DFT results

When the (100) surface of NiZnLaGe₂ (I4̄m2) (t_film = 8.3 Å) is calculated with GGA-PBEsol, the surface energy per unit area is 1.37 J/m2.
When the (101̄0) surface of AlPd₆La₂ (P3̄m1) (t_film = 5.0 Å) is calculated with HSE12s (remark: doubtful: it includes the strain energy of another functional's geometry), the surface energy per unit area is 1.12 J/m2.
When the (110) surface of Pd₃HfSc₂Ge₃ (Amm2) (t_film = 3.7 Å) is calculated with r²SCAN, the surface energy per unit area is 1.76 J/m2.
We ran HSE on the (110) surface of CuPtSb (F-43m) (10.7 Å film) (remark: doubtful: it includes the strain energy of another functional's geometry) and found that its surface energy per unit area is 0.95 J/m2.
We ran PET-OMat-S (machine-learned potential) on the (112̄0) surface of TiBaSe₃ (P3m1) (t_film = 4.5 Å) and found that its surface energy per unit area is -0.09 J/m2.
When the (112̄0) surface of Sn₃SeTe₂ (P3̄m1) (t_film = 6.5 Å) is calculated with r²SCAN, the surface energy per unit area is 0.45 J/m2.
We ran BEEF-vdW on the (112̄0) surface of ordered In₀.₅Al₀.₅Te (R3m) (t_film = 4.1 Å) (remark: doubtful: it includes the strain energy of another functional's geometry) and found that its surface energy per unit area is 0.04 J/m2.
When the (10-10) surface of SrPd2Al (P63/mmc) (7.5 Å film) is calculated with PET-OMAD-S (machine-learned potential), the surface energy per unit area is 1.28 J/m2.
When the (010) surface of AlScGe (Cmcm) (t_film = 19.6 Å) is calculated with HSE (remark: doubtful: it includes the strain energy of another functional's geometry), the surface energy per unit area is 1.33 J/m2.
We ran LDA on the (100) surface of CrV₈ (I4/mmm) (t_film = 4.4 Å) (remark: doubtful: it includes the strain energy of another functional's geometry) and found that its surface energy per unit area is 2.89 J/m2.
When the (001) surface of RhMnP (Pnma) (t_film = 3.5 Å) is calculated with GGA-PBEsol, the surface energy per unit area is 1.89 J/m2.
When the (010) surface of In2GaP2As (Cm) (10.2 Å film) is calculated with r²SCAN+D3(BJ)-ATM, the surface energy per unit area is 0.79 J/m2.
We ran GGA-PBEsol on the (101) surface of Al₄Cu₂Fe (I4/mmm) (t_film = 3.8 Å) and found that its surface energy per unit area is 1.69 J/m2.
We ran MEAM (force field) on the (100) surface of CoMn (Pmma) (t_film = 11.6 Å) and found that its surface energy per unit area is 1.63 J/m2.
When the (010) surface of Y3RhPd2InSn2 (Amm2) (19.9 Å film) is calculated with r²SCAN, the surface energy per unit area is 1.33 J/m2.
We ran GGA-PBEsol on the (110) surface of Au₄HfSc (P4/mmm) (t_film = 7.5 Å) and found that its surface energy per unit area is 1.38 J/m2.
We ran r²SCAN on the (110) surface of Ga2SnTe (I-42d) (10.9 Å film) and found that its surface energy per unit area is 0.51 J/m2.
When the (110) surface of Ti5Mn4Cu (P4/mmm) (8.4 Å film) is calculated with PET-OMat-S (machine-learned potential), the surface energy per unit area is 2.09 J/m2.
We ran r²SCAN on the (001) surface of NiCu8 (I4/mmm) (3.6 Å film) and found that its surface energy per unit area is 1.86 J/m2.
When the (101) surface of Al₃Ru₂Mg (P4/mmm) (t_film = 11.7 Å) is calculated with LDA (remark: doubtful: it includes the strain energy of another functional's geometry), the surface energy per unit area is 2.41 J/m2.
When the (112̄0) surface of InAuNi₂Sb (P3m1) (t_film = 4.2 Å) is calculated with r²SCAN+rVV10, the surface energy per unit area is 1.19 J/m2.
We ran TM on the (112̄0) surface of Pd₂ZrLaSb₂ (P3̄m1) (t_film = 9.1 Å) (remark: doubtful: it includes the strain energy of another functional's geometry) and found that its surface energy per unit area is 1.36 J/m2.
We ran GGA-PBEsol on the (110) surface of PuSb (Fm3̄m) (t_film = 10.9 Å) and found that its surface energy per unit area is 1.19 J/m2.
We ran optB88-vdW on the (101) surface of RhIr₄Nb₅ (P4/mmm) (t_film = 5.6 Å) (remark: doubtful: it includes the strain energy of another functional's geometry) and found that its surface energy per unit area is 2.96 J/m2.
When the (100) surface of Sn₂InMg₇ (I4/mmm) (t_film = 4.8 Å) is calculated with r²SCAN, the surface energy per unit area is 0.64 J/m2.
When the (101̄0) surface of PtAs (P6₃/mmc) (t_film = 6.7 Å) is calculated with GGA-PBEsol, the surface energy per unit area is 0.70 J/m2.
When the (100) surface of Zn₂BeTe₃ (Imm2) (t_film = 8.4 Å) is calculated with HSE12 (remark: doubtful: it includes the strain energy of another functional's geometry), the surface energy per unit area is 0.31 J/m2.
We ran LDA on the (001) surface of trirutile Bi₂MgO₆ (t_film = 19.6 Å) (remark: doubtful: it includes the strain energy of another functional's geometry) and found that its surface energy per unit area is 2.03 J/m2.
When the (110) surface of Hf3TiPd2 (P4mm) (9.1 Å film) is calculated with HSE (remark: doubtful: it includes the strain energy of another functional's geometry), the surface energy per unit area is 1.93 J/m2.
We ran r²SCAN on the (100) surface of HgAg₂SiSe₄ (I4̄2m) (t_film = 14.6 Å) and found that its surface energy per unit area is 0.42 J/m2.
When the (11-20) surface of InSn (P-6m2) (4.9 Å film) is calculated with GGA-PBEsol (remark: doubtful: the cells may differ in a second way, such as a distortion that only some of them made, so their differences needn't come from the stated change), the surface energy per unit area is 0.49 J/m2.
We ran r²SCAN+SOC on the (101̄0) surface of GaCu₂PtSc₄ (R3̄m) (t_film = 6.6 Å) (remark: doubtful: it includes the strain energy of another functional's geometry) and found that its surface energy per unit area is 1.56 J/m2.